| Crystal | System | Method | Remark | Core-level Si 2p binding-energy shift (relative to the mean line inside the Si without the defect) [eV] | Initial-state part of the Si 2p shift (relative to the mean line inside the Si without the defect) [eV] | Final-state (screening) part of the Si 2p shift (relative to the mean line inside the Si without the defect) [eV] |
|---|---|---|---|---|---|---|
| Si(001) with an overlayer of SiO2 | Si atom (bonded to 4 O at 1.57 to 1.77 Å; 2.5 Å from the defect's centre; 5.3 Å into the amorphous SiO2 from the interface) at a Si dangling bond (backed by three O) (charge +1; 3.4 Å into the amorphous SiO2 from the interface) in a stack | PBEsol ΔSCF on HSE06 geometries | atoms' shifts narrowly missed their lab check; one small model of the interface; a final state kept from drawing electrons into an empty level; the frozen core made Si's shifts 12% too large in test molecules; includes this model's interface dipole | 5.62 | 3.31 | 2.31 |